1. Si dangling bond with mixed back-bonding (two O, one Si) near SiO2-covered Si(110), 1.4 Å into the amorphous SiO2 from interface 1, total charge 0, reaction: Si-H + NH3 → Si-NH2 + H2: HISS (remark: one path at one site in one model; an end point may not be fully relaxed; not checked against measurements) ΔE of the final state (reference: passivated site alone at q = 0 and free NH3) -0.20 eV
2. C [Fd-3m], Ge on C's site next to N on C's site, charge +1, atom: N with 3 C at 1.52 Å and 1 Ge at 1.79 Å, part of the defect: r2SCAN ΔSCF (remark: such values missed their lab check; one k-point can split like atoms by about 0.3 eV) N 1s binding energy minus that of nitrogen substituting for carbon in charge state +1 -0.91 eV, N 1s BE shift due to initial-state effects, relative to the N-on-C defect at q = +1 -1.11 eV, final-state contribution to the N 1s core-level shift relative to N on the C site in charge state +1 0.20 eV
3. Ni3Al [Pm-3m], S migration by the interstitial mechanism: PBEsol + harmonic transition-state theory on rescaled r2SCAN geometries and vibrations (remark: not checked against measurements; run without spin, though r2SCAN would give the crystal moments; most of the impurity would be trapped at vacancies, so a measured diffusivity would be lower) base-10 logarithm of the diffusivity D (m²/s) at 100 °C -30.5, base-10 logarithm of the diffusivity D (m²/s) at 400 °C -19.2, base-10 logarithm of the diffusivity D (m²/s) at 800 °C -13.9, apparent activation energy of the diffusion coefficient at 400 °C 1.88 eV, log₁₀ of the diffusivity prefactor in m²/s at 400 °C -5.1
4. cassiterite (tin(IV) oxide), N_O–N_O center, charge +1, spin 1/2, about C1 symmetry, nucleus: Sn with 4 O at 1.96 to 2.08 Å and 2 N at 2.09 to 2.14 Å, 2.09 Å from the atom with the most spin: DD-PBE0 on HSE06 geometries (remark: this charge is never the stable one; the isotropic part lacks core polarization) a_iso(¹¹⁹Sn) 332 MHz, anisotropic ¹¹⁹Sn hyperfine coupling constant b (A∥ = a + 2b) -14.5 MHz
5. gaseous CrO2F2, name: difluorodioxochromium: G0W0@ωB97X-D3(BJ)//ωB97X-D3(BJ) (remark: not checked against measurements) binding energy of occupied level 7, counted from the highest, with levels of like energy grouped 17.1 eV, binding energy of occupied level 8, counted from the highest, with levels of like energy grouped 17.2 eV, binding energy of occupied level 9, counted from the highest, with levels of like energy grouped 17.6 eV, binding energy of occupied level 10, counted from the highest, with levels of like energy grouped 30.6 eV, binding energy of occupied level 11, counted from the highest, with levels of like energy grouped 36.9 eV
6. GaEt3 adsorbed on bare hexagonal La2O3(0001), molecular adsorption, coverage 0.83 nm⁻²: r2SCAN+rVV10 (remark: not checked against measurements) adsorption energy, negative when adsorption is favourable -1.82 eV
7. Sb substitution for Si at the Si-terminated NiSi2(111) ∥ Ti-terminated TiN(111) CSL interface, one solute atom per 0.88 nm², with TiN strained -2.8% and -2.8% to fit a 7:12 surface-cell match at 10.9° rotation: DFT (r2SCAN) (remark: not checked against measurements; an idealized interface, with no sites tried inside the TiN) solute segregation energy to the energetically preferred site from a substitutional site in bulk NiSi2 (negative if bound) -1.01 eV
8. hydroxylated anatase TiO2(001), with 4.7 terminal OH per nm², surface Ti atom (bonded to 5 O, and to F of the adsorbate; 1.6 Å below the adsorbate-free surface's top heavy atom) beside reacted HF (split into F (on Ti) and H (on O)), coverage 0.78 per nm²: HSE06 ΔSCF on r2SCAN+rVV10 geometries (remark: its lab check passed, but had no case like this; the real surface's full reconstruction is left out; its calibration, in a metal, may not carry over; other products may be lower; less sure for a transition metal in a compound) Ti 2p3/2 BE (vs. E_vac of the adsorbate-free surface, one-point calibration to experiment) 464.10 eV
9. monoclinic HfO2 [P21/c], In on Hf's site next to Nb on Hf's site, charge -1, spin 1/2, about C1 symmetry, nucleus: Hf with 7 O at 2.05 to 2.25 Å, 3.4 Å from the atom with the most spin: DD-PBE0 on HSE06 geometries Voronoi spin population of the atom 0.006 electrons
10. WN [Pm-3m], Ge on W's site, rich limits set by the pure elements or spontaneous vacancies, ignoring other compounds: RPBE on r2SCAN geometries (remark: not checked against measurements) solution energy of Ge under W-rich conditions, relative to bulk Ge 3.84 eV, solution energy of Ge under N-rich conditions, relative to bulk Ge 3.36 eV
11. Al_Ta in the TaN(001)/a-SiO2/TaN(001) stack with 4.0 excess O per nm², distance to the outermost electrode plane 2.1 Å, interface 1, neighbours: 5 N, 1 O, sheet density 8.0×10¹³ cm⁻²: DFT (r2SCAN) (remark: one site in one model; the defect moves or rebonds away from this site; includes another atom's leaving its site) minimum bond length at the Al atom (Al–O bond) 1.750 Å, charge state of the Al atom by Bader charge partitioning 2.57 e
12. H2O* + Cl* → HCl* + OH* step on the (101) facet of θ-phase CuAl2 with Al/Cu termination: rev-vdW-DF2 (remark: this method missed its lab check; the top lies below the separated reactants or products) reaction barrier referenced to the separately adsorbed reactants 0.60 eV
13. Au diffusion along the Σ11 (113)[1-10] symmetric tilt grain boundary in fcc Rh: RPBE (remark: the same calculation in r2SCAN missed its lab check) E_m of the substitutional Au–Rh vacancy pair along [1-10] 1.11 eV, E_m of the substitutional Au–Rh vacancy pair along [33-2] 1.85 eV
14. Pd at the Σ7 (0001) twist grain boundary in hcp Ru, substituting for Ru 3.2 Å from the boundary plane, one solute atom per 1.33 nm²: DFT (r2SCAN) (remark: this method missed its lab check) ΔE_seg (bulk Ru substitutional reference, negative = exothermic segregation) 0.11 eV
15. GaN:As (wurtzite, 4.17% of anion sites substituted), single-domain configuration, supercell of Ga48N46As2, σ_ij = 0 for all components: hybrid DFT (HSE06) (remark: the same calculation in r2SCAN+rVV10 missed its lab check) d33 piezoelectric coefficient 2.6 pm/V, d31 piezoelectric coefficient -1.3 pm/V, d15 piezoelectric coefficient -2.7 pm/V, d33,f of a substrate-clamped film along the c axis 2.00 pm/V
16. amorphous InGaZnO4 quenched at 270 K/ps, Zn atom (bonded to 3 O; to 4 O without the defect; 2.15 Å from the defect) at an O vacancy with one H 3.6 Å away (charge -1; as H on metal; the missing O was bonded to 2 In and 1 Ga; the metals nearest to the vacant site are Zn at 1.5 Å, In at 1.9 Å, Zn at 2.1 Å, Zn at 2.6 Å and Ga at 3.0 Å): DFT (r2SCAN) (remark: such values missed their lab check; a learned potential made the glass; metals trap two of the electrons, and in HSE06 such forms are almost never as stable as charge +1; includes a lasting rearrangement of the glass; the sign means little, as η is near 1) ⁶⁷Zn quadrupolar coupling constant C_Q 46.1 MHz, quadrupolar asymmetry 0.97
17. Hf substituting for one Si atom at a depth of 3.3 Å in Ni/Si-terminated NiSi(010), indexed with b < a < c: rev-vdW-DF2 signed vertical distance of Hf above the clean slab's top atoms -3.09 Å, distance of Hf from the ideal lattice position 0.44 Å, shortest Hf–Ni distance 2.49 Å, shortest Hf–Si distance 2.77 Å, net charge on hafnium (Bader partitioning) 1.48 e, Δr_max (host atoms) 0.69 Å
18. the second intermediate in the aqueous cleavage of the Si-O bond of Si(OH)F2-OSiH3 (a cluster model of SiO2) by H3PO4, no further explicit waters, etchant at 1 mol/L, associative path; at this point: adduct: B3LYP-D4/C-PCM distance between the central Si and the leaving O 1.921 Å
19. ZrSiO4 (amorphous), one Kr atom, single-cell bottleneck, center-to-nearest-atom distance 1.65 Å in the pristine glass, closest approach 2.58 Å between Kr and O: r2SCAN+rVV10 (remark: not checked against measurements; a learned potential made the glass; bonds of the glass change; what the saddle joins is unconfirmed) permeation energy barrier ΔE_perm (top of the easiest pathway through the glass, with the free gas as zero) 3.68 eV, migration barrier from the lowest-energy site to the highest saddle point on the most favorable path through the glass 3.70 eV, zero-point energy correction to the permeation barrier 0.02 eV
20. non-crystalline In–Ga–Zn oxide with [In]:[Ga]:[Zn] = 1:1:4, O atom (bonded to 2 Ga and 1 Zn; 3.04 Å from the defect) at an O vacancy with one H 3.4 Å away (charge -1; as H on metal; the missing O was bonded to 1 Ga and 2 Zn; the metals nearest to the vacant site are Zn at 1.6 Å, Zn at 1.7 Å, Zn at 2.1 Å, Zn at 2.2 Å and Zn at 3.3 Å): DFT (r2SCAN) (remark: such values missed their lab check; a learned potential made the glass; it may ionize in a larger cell; metals trap two of the electrons, and in HSE06 such forms are almost never as stable as charge +1; includes a lasting rearrangement of the glass) ¹⁷O QCC (C_Q) 4.55 MHz, quadrupolar asymmetry 0.44
21. a single Na adatom on Si(111), with one Cl on each top Si atom: transition-state theory on rev-vdW-DF2 with r2SCAN+rVV10's prefactor (remark: the same calculation in r2SCAN+rVV10 missed its lab check on barriers) surface-diffusion hop rate per path, lowest-barrier direction, 25 °C 1.1e+10 s⁻¹, surface-diffusion hop rate per path, lowest-barrier direction, 100 °C 3.6e+10 s⁻¹, surface-diffusion hop rate per path, lowest-barrier direction, 250 °C 1.4e+11 s⁻¹
22. gas-phase ligand-exchange reaction WH2(O)Cl2 + AlH3 → WH3(O)Cl + AlH2Cl: CCSD(T)//ωB97X-D3(BJ) (remark: not checked against measurements) H(products) − H(reactants) at 298 K -64.5 kJ mol⁻¹
23. amorphous In-Ga oxide (In:Ga = 2:1), In atom (bonded to 6 O; 3.02 Å from the defect) at an O vacancy holding one H (charge -1; as H on metal; the missing O was bonded to 2 In and 1 Ga; nearest metals Ga at 1.5 Å, In at 2.0 Å, In at 2.6 Å, In at 3.2 Å and Ga at 3.2 Å): LAK on r2SCAN geometries (remark: such values missed their lab check, which had only other elements; a learned potential made the glass; it may ionize in a larger cell; metals trap two of the electrons, and in HSE06 such forms are almost never as stable as charge +1) nuclear quadrupole interaction constant C_Q(¹¹⁵In) 230 MHz
24. reaction Ru(chd)(CO)* → Ru(CO)* + chd* on Al/Ru-terminated RuAl(110), chd: 1,3-cyclohexadiene: harmonic transition-state theory on r2SCAN+rVV10//rev-vdW-DF2 (remark: the same calculation in rev-vdW-DF2 missed its lab check on barriers; the saddle has no imaginary mode on a rigid slab; close to its periodic image, so may depend on the cell's size; DFT didn't follow the whole path; the slab's lower magnetic state isn't used) log10(k_f/s⁻¹) at 200 °C 0.5, log10(k_f/s⁻¹) at 300 °C 2.5, log10(k_f/s⁻¹) at 400 °C 3.9, log10(k_rev/s⁻¹) at 300 °C, per site at unit coverages 8.9
25. amorphous In-Ga-Zn oxide (In:Ga:Zn = 2:1:3), O atom (neighbours Ga at 1.92 Å (which has 5 O), In at 2.06 Å (5 O), In at 2.19 Å (5 O); 2.34 Å from the defect) at interstitial H (charge -1; as H on metal; nearest metals Zn at 1.6 Å, In at 1.9 Å, Zn at 2.4 Å, Zn at 2.5 Å and Ga at 2.9 Å): r2SCAN ΔSCF (remark: not checked against measurements; a learned potential made the glass; usually not the lowest form at this charge; without the cell's charged background, about 0.2 eV higher per unit of positive charge) O 1s chemical shift in binding energy, referenced to the average of all O sites in the defect-free film -0.95 eV
26. Co/Si-terminated CoSi(100) precovered with 1.9 (EtCp) per nm², with SiH3Cl adsorbed, 1.56 nm² surface supercell: rev-vdW-DF2 (remark: it may split as it lands) q_Bader(ads) -0.27 e, adsorption-induced work function change 0.14 eV, harmonic ν_max of the adsorbate 2133 cm-1
27. wz-AlN:Mg,Sn with 16.7% Mg and 16.7% Sn as percentages of all cation sites, stress-free, single Al32Mg8Sn8N48 special quasirandom structure, collective polarization reversal through the hexagonal-BN-like intermediate: HSE06 on r2SCAN+rVV10 geometries theoretical band gap (at the transition state) 2.49 eV
28. Ir(111), with a quarter layer of O in fcc hollows (2×2), band of the Ru-C stretch of CH bonded to two C and Ru (mixed with the skeletal bend at C bonded to three C and Ru; skeletal bend at CH bonded to two C and Ru; 5 modes per cell) at the reacting site after the step Ru(EtCp)2 → C14H17Ru* + H* (Ru(EtCp)2 dissociates at a C-H bond of an ethyl's CH3), 1.0 nm² supercell: r2SCAN+rVV10 (remark: such values missed their lab check in r2SCAN+rVV10; the product may have lower forms) minimum harmonic wavenumber among the band's modes 351 cm-1, ω_harm (highest mode of the band) 429 cm-1
29. zinc blende Ge0.5Si0.5, Ce_Si defect: r2SCAN with HSE06 band edges (remark: not converged with the cell's size; a charge may not be stable; unreliable, as a larger cell changes the relaxation energy greatly; not checked against measurements) relaxation energy for hole capture in charge state -1 0.24 eV, average phonon energy ⟨ħω⟩ for hole trapping at a defect of charge -1 18 meV
30. 4H-carborundum, F_i defect, 4H, q = +1: hybrid DFT (HSE06) shortest F–C interatomic distance 1.46 Å, shortest F–Si interatomic distance 1.69 Å, F–C distance to the 2nd nearest C atom 2.30 Å, interatomic distance r(F–Si) to the 2nd through 3rd closest Si atoms 2.41 Å
31. non-crystalline In–Ga–Zn oxide with [In]:[Ga]:[Zn] = 5:1:6, O atom (bonded to 4 In; 3.51 Å from the defect) at interstitial H (charge +1; as a hydroxyl; nearest metals Ga at 2.6 Å, In at 2.7 Å, In at 2.8 Å, In at 2.9 Å and Zn at 3.3 Å): HSE06 on r2SCAN geometries (remark: such values missed their lab check; a learned potential made the glass) ¹⁷O QCC (C_Q) -2.92 MHz
32. non-crystalline In–Ga–Zn oxide with [In]:[Ga]:[Zn] = 3:1:1, In atom (bonded to 5 O; 2.91 Å from the defect) at an O vacancy holding one H (charge -1; as H on metal; the missing O was bonded to 2 In, 1 Ga and 1 Zn; nearest metals Zn at 2.0 Å, Ga at 2.1 Å, In at 2.3 Å, In at 2.5 Å and In at 3.2 Å): DFT (r2SCAN) (remark: not checked against measurements; a learned potential made the glass; it may ionize in a larger cell; metals trap two of the electrons, and in HSE06 such forms are almost never as stable as charge +1; without the cell's charged background, about 0.2 eV higher per unit of positive charge; with the core hole its sign may differ) initial-state indium 1s core-electron binding energy minus its mean value in the film without defects -0.11 eV, defect-induced initial-state shift in the In 1s binding energy of the same atom -0.06 eV